{"compound": "RbAuS2", "space_group": "P4/mbm", "method": "DFT-PBEsol", "elastic constant C44 [GPa]": 10.11, "Poisson's ratio (Hill average)": 0.287, "longitudinal speed of sound in a polycrystal [km/s]": 2.821, "transverse speed of sound in a polycrystal [km/s]": 1.543, "elastic Debye temperature [K]": 172.5}
{"compound": "TiNbAlC", "space_group": "No. 164", "system": "W dopant on a Ti site (WTi), sublattice concentration 1/8", "method": "DFT-PBEsol", "remark": "doubtful", "substitution energy [eV]": 0.71}
{"compound": "Y₄HfN₅", "space_group": "No. 87", "system": "(110) surface plane, 5.3 Å thick film", "method": "DFT-PBEsol", "density of states within about 0.2 eV of the Fermi level [states/eV per atom]": 0.356}
{"compound": "TaMoN", "space_group": "No. 8", "system": "(010) surface plane, 4.4 Å thick film", "method": "r²SCAN+D3(BJ)", "surface energy [J/m2]": 3.13}